r2SCAN predicts that tetragonal MgCdZn2Be4Te8 (P-4) has a G-modulus of 27 GPa and an E of 70 GPa.
r2SCAN gives triclinic Cr2Zr2TiO12 (P-1) a G-modulus of 49 GPa and an E of 127 GPa.
r2SCAN predicts that NbV3Re4 (I4/mmm) has a G-modulus of 146 GPa and an E of 376 GPa.
r2SCAN predicts that CaPd2Si2 (I4/mmm) has a G-modulus of 47 GPa and an E of 125 GPa.
r2SCAN predicts that tetragonal Ra2Sc5In3O2 (I4/mmm) has a G-modulus of 27 GPa and an E of 64 GPa.
r2SCAN+rVV10 predicts that orthorhombic RhSiTe (Pbca) has a G-modulus of 86 GPa and an E of 212 GPa.
r2SCAN+rVV10 gives Mg6AsP3 (Ia-3) a G-modulus of 34 GPa and an E of 87 GPa.
PBEsol gives Hf11N12 (P-3m1) a G-modulus of 131 GPa and an E of 337 GPa.
r2SCAN+rVV10 gives cubic Li3Cd28VSe32 (P-43m) a G-modulus of 13 GPa and an E of 35 GPa.
r2SCAN predicts that orthorhombic Gd2CrMo2O12 (Pba2) has a G-modulus of 28 GPa and an E of 72 GPa.
r2SCAN+rVV10 gives orthorhombic TlGeCl3 (P212121) a G-modulus of 5 GPa and an E of 14 GPa.
r2SCAN gives BaSrGe2 (Pmmn) a G-modulus of 24 GPa and an E of 59 GPa.
r2SCAN gives orthorhombic ZrTa2C2 (Immm) a G-modulus of 143 GPa and an E of 352 GPa.
r2SCAN gives orthorhombic Ca3O(CO4) (Pnma) a G-modulus of 69 GPa and an E of 171 GPa.
r2SCAN+rVV10 gives monoclinic tin(II) phosphite (Cc) a G-modulus of 20 GPa and an E of 46 GPa.
r2SCAN gives rhombohedral CaLa2SnO6 (R-3) a G-modulus of 56 GPa and an E of 143 GPa.